Crystal & Space group & Case & Method & Average outward breathing displacement of the defect's nearest neighbours [Å] & Largest displacement magnitude among host-lattice atoms [Å] \\
\hline
orthorhombic Ti$_2$SeS & Imm2 & neutral vacant S site ($\mathrm{Va_{S}}$), 32-atom cell & PBE & 0.044 & 0.063 \\
orthorhombic Li$_2$AgAuO$_2$ & Fmmm & neutral vacant Ag site ($\mathrm{Va_{Ag}}$), 36-atom cell & PBEsol & 0.098 & 0.142 \\
tetragonal Hf$_8$N$_5$ & P$\bar{4}$m2 & neutral vacant Hf site ($\mathrm{Va_{Hf}}$) (site 2 of 4), 26-atom cell & r2SCAN & 0.035 & 0.127 \\
cubic GeTiO$_4$ & F$\bar{4}$3m & neutral Ti-on-Ge antisite defect ($\mathrm{Ti_{Ge}}$), 24-atom cell & PBEsol & 0.060 & 0.277 \\
GeSc4Te7 & P-3m1 & neutral Te vacancy (site 3 of 4), 36-atom cell & PBE & 0.250 & 0.252 \\
rhombohedral HfNbCN & R3m & neutral C-on-N antisite defect ($\mathrm{C_{N}}$), 28-atom cell & PBEsol & -0.025 & 0.039 \\
CsRbO6Cl2 & R3m & neutral Cl vacancy (site 1 of 2), 30-atom cell & PBE & -0.461 & 1.352 \\
triclinic ScInGeSiO$_7$ & P1 & neutral vacant O site ($\mathrm{Va_{O}}$) (site 5 of 7), 33-atom cell & PBEsol & -0.367 & 0.539 \\
A15 Nb3Os & Pm-3n & neutral Nb vacancy, 32-atom cell & PBE & -0.032 & 0.265 \\
monoclinic Ga$_5$P$_3$As$_2$ & Cm & neutral vacant Ga site ($\mathrm{Va_{Ga}}$) (site 1 of 5), 30-atom cell & PBEsol & -0.314 & 0.325 \\
hexagonal Na$_4$CaCS & P$\bar{6}$m2 & neutral vacant Ca site ($\mathrm{Va_{Ca}}$), 28-atom cell & PBEsol & 0.187 & 0.650 \\
cubic GaP & - & neutral Ga-on-P antisite defect ($\mathrm{Ga_{P}}$), 32-atom cell & r2SCAN & 0.063 & 0.063 \\
hexagonal InGaTe$_2$ & P$\bar{6}$m2 & neutral vacant Te site ($\mathrm{Va_{Te}}$) (next to 3 Ga), 32-atom cell & PBE+D3(BJ) & 0.846 & 0.879 \\
rhombohedral SiGe & R$\bar{3}$m & neutral Si-on-Ge antisite defect ($\mathrm{Si_{Ge}}$), 52-atom cell & PBE & -0.045 & 0.046 \\
monoclinic MgZnO$_2$ & Cm & neutral vacant O site ($\mathrm{Va_{O}}$) (site 3 of 8), 32-atom cell & r2SCAN & -0.070 & 0.249 \\
SnSi2 & P3m1 & neutral Sn vacancy (site 2 of 2), 24-atom cell & PBE & -0.533 & 0.555 \\
monoclinic SnSi$_5$C$_6$ & Cm & neutral vacant Si site ($\mathrm{Va_{Si}}$) (site 1 of 5), 36-atom cell & r2SCAN & -0.007 & 0.600 \\
tetragonal SnCSi$_{14}$ & P$\bar{4}$2m & neutral vacant Si site ($\mathrm{Va_{Si}}$) (site 3 of 5), 32-atom cell & PBEsol & -0.352 & 0.628 \\
monoclinic BiSb$_3$SeTe$_5$ & Cm & neutral Te-on-Sb antisite defect ($\mathrm{Te_{Sb}}$) (site 2 of 3), 30-atom cell & PBE+D3(BJ) & 0.027 & 0.161 \\
rutile RhO$_2$ & - & neutral vacant O site ($\mathrm{Va_{O}}$), 24-atom cell & r2SCAN & -0.056 & 0.066 \\
rhombohedral Sn$_2$GeSi & R3m & neutral Si-on-Ge antisite defect ($\mathrm{Si_{Ge}}$), 28-atom cell & PBE & -0.040 & 0.041 \\
Ti2PtNiSi2 & Pmn21 & neutral Ni-on-Si antisite (next to 1 Ni, 3 Pt and 5 Ti), 24-atom cell & PBEsol & -0.029 & 0.113 \\
A15 V$_3$Si & - & neutral vacant vanadium site ($\mathrm{Va_{V}}$), 32-atom cell & PBEsol & 0.009 & 0.176 \\
trigonal Ga$_4$Se$_3$S & P3m1 & neutral vacant Ga site ($\mathrm{Va_{Ga}}$) (site 1 of 4), 32-atom cell & PBE+D3(BJ) & -0.301 & 1.413 \\
NaAgO & I4/mmm & neutral Ag-on-Na antisite, 36-atom cell & PBEsol & -0.028 & 0.112 \\
hexagonal TaNb$_2$N$_3$ & P$\bar{6}$m2 & neutral vacant N site ($\mathrm{Va_{N}}$) (next to 6 Nb), 24-atom cell & PBEsol & 0.012 & 0.014 \\
1T-PtTe$_2$ & - & neutral vacant Te site ($\mathrm{Va_{Te}}$), 27-atom cell & PBEsol & 0.118 & 0.189 \\
Fe3CoB2 & Fmm2 & neutral Fe vacancy (next to 4 B, 3 Co and 8 Fe), under +1.6% of biaxial strain in the (010) plane ({110} on the underlying tetragonal axes), 24-atom cell & LDA & -0.030 & 0.090 \\
orthorhombic VMnB$_4$ & Pmmm & neutral vacant Mn site ($\mathrm{Va_{Mn}}$), 24-atom cell & PBE & -0.034 & 0.056 \\
monoclinic Ge$_3$Si$_7$ & Cm & neutral vacant Si site ($\mathrm{Va_{Si}}$) (site 2 of 7), 30-atom cell & PBEsol & -0.332 & 0.609 \\
tetragonal KCu$_4$Se$_3$ & P4/mmm & neutral vacant Cu site ($\mathrm{Va_{Cu}}$), 32-atom cell & r2SCAN & -0.066 & 0.179 \\
monoclinic Zn$_5$S$_3$Se$_2$ & Cm & neutral Se-on-S antisite defect ($\mathrm{Se_{S}}$) (site 2 of 3), 30-atom cell & PBEsol & 0.087 & 0.088 \\